Relaxed structures from a DFT study of the gas-phase ligand exchange RhH2F4 + AlH3 → RhH3F3 + AlH2F

They can include metastable forms and fragments. Learned potentials proposed many of the starting structures.

A free molecule (4 F, 2 H and 1 Rh atoms, quartet), relaxed in ωB97X-D3(BJ):
7
pbc="F F F"
Rh -0.08 0.122 -0.003
F 0.015 0.055 -1.806
F -1.633 -0.906 -0.046
F 1.505 1.101 0.041
F -0.118 0.103 1.803
H 1.202 -1.866 0.061
H -0.891 1.391 -0.05

A free molecule (3 F, 3 H and 1 Rh atoms, quartet), relaxed in ωB97X-D3(BJ):
7
pbc="F F F"
Rh -0.26 0.107 -0.027
F -0.355 1.113 -1.648
F -0.62 1.247 1.464
F -1.529 -1.321 -0.078
H 0.818 -0.823 -0.66
H 0.688 -0.759 0.856
H 1.258 0.436 0.091

An intermediate (1 Al, 4 F, 5 H and 1 Rh atoms, quartet), relaxed in ωB97X-D3(BJ):
11
pbc="F F F"
Rh 0.221 1.271 -0.451
F 0.424 0.794 -2.221
F -1.5 0.123 -0.46
F 1.709 2.297 -0.488
F -0.183 1.642 1.343
H 0.774 -0.239 0.27
H -0.787 2.414 -0.622
Al -0.772 -1.325 0.239
H -1.127 -1.511 1.755
H -0.409 -2.377 -0.869
H 1.648 -3.09 1.504
